When the band of the O-C stretch of CH3 bonded to O (mixed with the bend of OH bonded to Si; the highest in wavenumber of 3 such; one mode per cell) at the reacting site before the step O-H* + O-Hf(OMe)3* → (O)2Hf(OMe)2* + MeOH (earlier: Hf(OMe)4 monomer binds at O-H and loses OMe as MeOH) on amorphous SiO2 with 4.1 OH per nm² (1.5 nm² cell) is calculated with rev-vdW-DF2 (remark: such values missed their lab check in r2SCAN+rVV10; one small patch, and a learned potential made the glass), the wave number (harmonic) is 1178 cm-1.